With PBEsol, we obtain for GaAlRbCsS₄ [No. 5] a me* of 0.34 m_0.

Calculations on Mg4TaPN6 [Cm] with PBEsol (remark: doubtful) yield a me* of 0.89 m_0.

Calculations on NaScF₄ [No. 123] with MS-PBEl yield a me* of 3.15 m_0.

Calculations on Cu2SnSiS4 [I-42m] with PBEsol yield a me* of 0.84 m_0.

With r2SCAN+D3(BJ), we obtain for Na3TaS2Se2 [Fmm2] a me* of 1.54 m_0.

With mTASK, we obtain for Ag2In2SeSTe2 [P1] a me* of 0.13 m_0.

Calculations on CrSrF₆ [No. 149] with PBEsol+U yield a me* of 4.84 m_0.

Calculations on ZnPb₄S₅ [No. 79] with LDA (remark: doubtful) yield a me* of 0.23 m_0.

Calculations on AlGa₅P₄As₂ [No. 156] with LDA yield a me* of 0.22 m_0.

With r2SCAN, we obtain for Mg₂Ca₂Sr₂SbAsP₂ [No. 8] a me* of 0.35 m_0.

With LDA, we obtain for half-Heusler ZrPdGe [F-43m] a me* of 0.69 m_0.

Calculations on Sn₃CdCaO₈ [No. 8] with r2SCAN yield a me* of 0.30 m_0.

With HSE06, we obtain for CdYCsI₆ [No. 149] a me* of 0.68 m_0.

Calculations on B₆P₂AsSb₃ [No. 156] with r2SCAN+D3(BJ) yield a me* of 0.39 m_0.

With BEEF-vdW, we obtain for Ca2SrZr2O7 [I4/mmm] a me* of 0.57 m_0.

With HLE17, we obtain for MgCa₂Te₃ [No. 164] a me* of 0.53 m_0.

Calculations on InIrBe₄ [No. 216] with r2SCAN (remark: doubtful: the gap is so narrow that the bands may be inverted) yield a me* of 2.46 m_0.

Calculations on Ca2HgI4 [R-3m] with rVV10 yield a me* of 0.83 m_0.

Calculations on InRbF₂Cl₂ [No. 123] with TM yield a me* of 0.40 m_0.

With PBEsol, we obtain for HfSi₂O₆ [No. 8] a me* of 0.90 m_0.

With r2SCAN, we obtain for Ge₆SiO₈ [No. 216] a me* of 0.57 m_0.

Calculations on CuIn4AlSe8 [P-42m] with r2SCAN yield a me* of 0.14 m_0.

With LDA, we obtain for Cd₂Cu₂Ba₂S₅ [No. 12] a me* of 0.21 m_0.

Calculations on Sr₉PN₅ [No. 8] with r2SCAN yield a me* of 0.28 m_0.